Calculated properties

Y4PtCu3 in Pmm2 was studied in r2SCAN, where its magnetization M equals 0.00 Bohr magnetons per atom.
Within r2SCAN+rVV10, CsCl-type OsAl (310) is found to have a surface formation energy of 3.14 J/m2.
As1 Cd1 K1 in No. 129 was studied in r2SCAN, where its calculated density equals 4.55 g/cc, its signed distance to the hull of all other phases (positive above) equals -102 meV per atom and its cohesive energy equals 2.16 eV per atom.
Within r2SCAN+rVV10, perovskite YGaO3 in Pnma is found to have a G of 96 GPa and a Young's modulus of 250 GPa.
Within r2SCAN+rVV10, Cu1 O4 Ru1 in No. 65 is found to have a calculated density of 6.35 g/cc, a signed distance to the hull of all other phases (positive above) of 20 meV per atom, a cohesive energy of 4.61 eV per atom and a total DOS at the Fermi energy of 0.11 per eV per atom.
Within r2SCAN+rVV10, Al1 Li4 Mg1 in No. 71 is found to have a calculated density of 1.22 g/cc, a signed distance to the hull of all other phases (positive above) of 19 meV per atom, a cohesive energy of 2.09 eV per atom and a total DOS at the Fermi energy of 0.36 per eV per atom.
Within HSE06, ZnAlPS in Pca21 is found to have a calculated min. direct gap of 3.59 eV.
Ho2 Ir2 Si1 in No. 15 was studied in r2SCAN (remark: 4f moments left out), where its magnetization M equals 0.00 Bohr magnetons per atom.
Mn4 Sb3 Te1 (0001) in No. 187 was studied in RPBE, where its ΔE_N (RPBE) equals 0.61 eV.
Within r2SCANh, As32 Be15 Ge1 Si16 in No. 82 is found to have a magnetization M of 0.00 Bohr magnetons per atom.
Within HSE06, Ba1 O11 Ti5 in No. 14 is found to have a calculated min. direct gap of 4.29 eV and a calculated band gap with SOC of 4.29 eV.
Within HSE06, MgHg2Se3 in Imm2 is found to have an atomic volume of 28.4 Å³ per atom.
C2 Ni1 Sc1 in No. 129 was studied in r2SCAN, where its calculated density equals 5.22 g/cc, its signed distance to the hull of all other phases (positive above) equals 19 meV per atom, its cohesive energy equals 6.35 eV per atom and its total DOS at the Fermi energy equals 0.42 per eV per atom.
Al1 B1 S4 Zn1 in No. 82 was studied in r2SCAN, where its magnetization M equals 0.00 Bohr magnetons per atom.
Within r2SCAN, Ge4 Sc2 Ta3 (010) in No. 62 is found to have an adsorption energy of the undissociated H2O molecule with the r²SCAN meta-GGA of -1.10 eV.
Co2 Ni5 in No. 15 was studied in r2SCAN+rVV10, where its G equals 94 GPa and its Young's modulus equals 248 GPa.
ordered Zn2Hf0.125Ti0.875O4 (22-1) in No. 12 was studied in r2SCAN (remark: may be polar), where its surface formation energy equals 1.45 J/m2.
O12 Sr3 Ta4 (310) in No. 204 was studied in r2SCAN, where its surface formation energy equals 1.28 J/m2.
Copper at an interstitial site (Cu_i) in In2 O5 Sn1 in No. 62 was studied in the study of a defect (r2SCAN, against HSE06's band edges), where its E_f(defect) at E_F = (E_V + E_C)/2 for the most favorable chemical potentials equals -0.30 eV and its formation energy of the interstitial with the Fermi level at midgap, referenced to the pure element equals -0.30 eV.
Within PBEsol, MgRu2Sb in Fm-3m is found to have a G of 104 GPa and a Young's modulus of 263 GPa.
Within r2SCAN, Ca2 N3 Ta1 in No. 15 is found to have a calculated density of 5.32 g/cc, a signed distance to the hull of all other phases (positive above) of 81 meV per atom and a cohesive energy of 5.81 eV per atom.
Ir1 K1 S2 in No. 166 was studied in r2SCAN, where its incompressibility equals 78 GPa.
Within r2SCAN, Zr3GaC2 in P63/mmc is found to have an atomic volume of 15.7 Å³ per atom.
Within HSE06, orthorhombic NdMnO3 is found to have a ΔE_f of -2.77 eV per atom.